Simulation summary

The (010) facet of Zr-Ti-Ir-In compound Zr2TiIr2In3 (space group Amm2, no. 38) (6.4 Å slab) was studied in DFT-HSE06, where its work function equals 4.12 eV.

Within DFT (LDA), a thin film exposing the (110) face of V-Ir compound VIr8 (thickness ≈ 11 Å, indexed as {100} in the underlying cubic cell, Rh substituted for the outermost Ir) is found to have a work function of 5.22 eV.

The (11-20) facet of titanium vanadium molybdenum carbide (Ti2VMoC4) (space group R3m, no. 160) (6.0 Å slab) was studied in DFT-r2SCAN, where its work function equals 3.99 eV.

Within HISS, the (110) facet of Y-Co-Ag compound Y4CoAg (space group C2/c, no. 15) (13.5 Å slab) is found to have a work function of 3.19 eV.

The (110) surface of Hf2MnIr (space group P4/mmm) (6.7 Å film) was studied in DFT-HSE06, where its work function equals 4.08 eV.

The (001) facet of Zr-Pt-Pd compound ZrPtPd2 (space group Cmcm, no. 63) (6.9 Å slab) was studied in DFT-r2SCAN, where its work function equals 4.87 eV.

The (101) facet of potassium rhodium phosphide (KRh2P2) (space group I4/mmm, no. 139) (3.7 Å slab) was studied in DFT-r2SCAN, where its work function equals 4.23 eV.

A (100) film of BaRuIrAs2 (about 8 Å thick, with Co for the outermost Ru) was studied in DFT-HSE06 (remark: doubtful), where its work function equals 3.53 eV.

The (100) facet of Ca-Cu-Al compound CaCu2Al2 (space group I4/mmm, no. 139) (6.2 Å slab) was studied in DFT-HSE06, where its work function equals 3.68 eV.

Within rev-vdW-DF2, a sheet of Sn2Se3 (space group P-3m1) (2 layers) is found to have a work function of 5.15 eV.

Within r2SCAN+D3(BJ), the (110) facet of Hf-Mo-Pd compound Hf4MoPd (space group P4/mmm, no. 123) (9.4 Å slab) is found to have a work function of 4.30 eV.

The (100) facet of Ti-V-Pd compound Ti2VPd8 (space group C2/m, no. 12) (13.1 Å slab) was studied in DFT-PBEsol, where its work function equals 3.74 eV.

Within SCAN+rVV10, the (11-20) surface of TiCoSi4 (space group R-3m) (7.2 Å film) is found to have a work function of 4.70 eV.

Within SCAN+rVV10, the (101) facet of Ta-Mo compound TaMo3 (space group P4/nmm, no. 129) (9.2 Å slab) is found to have a work function of 3.89 eV.

Within DFT-r2SCAN, the (010) surface of Ca2Zn3In (space group Cm) (4.5 Å film) is found to have a work function of 3.26 eV.

Within DFT-HSE06, the (001) facet of barium iridium phosphide (BaIrP) (space group Cmce, no. 64) (11.5 Å slab) is found to have a work function of 3.89 eV.